Simulation summary

1. KTiF$_2$Cl$_2$ [P4/mmm]: DFT (r2SCAN) lattice parameter a 3.911 Å, c 8.257 Å, D$_{calc}$ 2.575 g/cm3, average distance from each atom to its closest neighbor 2.331 Å, average Cl nearest-neighbor distance 2.438 Å
2. YMoN$_3$ [Ama2]: PET-OMat-S (machine-learned potential) shear modulus (VRH average) 55.58 GPa, modulus of elasticity (Hill average) 146.2 GPa, Poisson's ratio (Voigt–Reuss–Hill average) 0.315, polycrystalline longitudinal sound velocity 6.353 km s⁻¹, polycrystalline transverse sound velocity 3.302 km s⁻¹, Debye temperature from elastic constants 448.3 K
3. TlGaCl2F4 [C2/m]: DFT-PBEsol enthalpy of formation -1.74 eV per atom
4. GaInSb2Te6 [Imm2]: hybrid DFT (HSE06) calculated band gap 0.00 eV